We ran r2SCAN+rVV10 on Ba$_2$Au$_2$P (#12) and found that its mean imaginary dielectric constant ε₂ due to interband transitions at wavelengths of 800 to 2500 nm is 9.7.
When CsAtCl6 (R-3m) is calculated with r2SCAN shifted to the HSE06 gap + spin-orbit coupling, the long-wavelength refractive index is 2.20, the optical dielectric constant is 4.84, the n at 589 nm is 2.77, the long-wavelength Δn is 0.095, the Δn at 589 nm is 0.159 and the E$_{onset}$ (direct absorption, α = 1/μm) is 2.09 eV.
When Zr$_2$Pt$_2$Cu$_2$InAl (#115) is calculated with r²SCAN, the mean imaginary dielectric constant ε₂ due to interband transitions at wavelengths of 800 to 2500 nm is 21.
When Na$_2$TiV$_2$O$_6$ (#12) is calculated with r2SCAN+U, the size of the Ti NMR quadrupolar coupling C$_Q$ is 12.9 MHz, the highest Ti NQR frequency is 2.72 MHz, the vanadium electric field gradient (V$_{zz}$) is -6.13 ×10²¹ V/m², the vanadium electric field gradient (EFG) asymmetry parameter is 0.86, the size of the V NMR quadrupolar coupling C$_Q$ is 7.71 MHz and the highest V NQR frequency is 1.52 MHz.
We ran HSE06 on Fr$_2$PtSb (#38) and found that its largest magnitude of the magnetisation integrated over one Pt-centred atomic sphere is 0.26 Bohr magnetons and its largest magnitude of the magnetisation integrated over one Sb-centred atomic sphere is 0.13 Bohr magnetons.
We ran r²SCAN on Ca2BeN2 (I4/mmm) and found that its conduction-band density-of-states effective mass is 0.36 m₀, its conduction-band effective DOS at 300 K is 5.4e+18 cm⁻³, its energy difference between the first and second conduction bands is 1.50 eV, its hole effective mass m$_p$* is 1.1 m₀, its m$_h$* (DOS) is 2.9 m₀ and its effective density of states in the valence band at 300 K is 1.2e+20 cm⁻³.
We ran r²SCAN on TlBaVO$_4$ (#62) and found that its ratio of bulk modulus to shear modulus is 2.95, its longitudinal wave velocity is 3.53 km/s, its transverse sound velocity is 1.71 km/s, its average sound velocity is 1.92 km/s, its Debye temperature θ$_D$ is 220 K and its κ$_{ph}$,min is 0.57 W m⁻¹ K⁻¹.
When Ca$_6$Te$_5$ (#12) is calculated with r2SCAN+rVV10, the bulk modulus B$_0$ is 36 GPa.
When C$_{12}$H$_{24}$Cl$_2$CuMn$_2$N$_4$O$_8$ (#2) is calculated with r2SCAN+rVV10, the average Cl Bader charge is -0.75 e.
We ran r2SCAN+rVV10 on C$_6$H$_{28}$As$_4$N$_2$O$_{20}$Zn$_4$ (#2) and found that its electron effective mass m* is 0.66 m₀.
When HfZrSbAs (#186) is calculated with r²SCAN, the arsenic electric field gradient (V$_{zz}$) is 1.55 ×10²¹ V/m², the arsenic electric field gradient (EFG) asymmetry parameter is 0.00, the size of the As NMR quadrupolar coupling C$_Q$ is 11.7 MHz and the highest As NQR frequency is 5.83 MHz.
When NiAsSe (#198) is calculated with r²SCAN, the volume-normalized absorption cross section of a small nanosphere in water (400–700 nm) is 9.9 μm²/μm³ and the volume-normalized absorption cross section of a small nanosphere in water (700–1350 nm) is 6.0 μm²/μm³.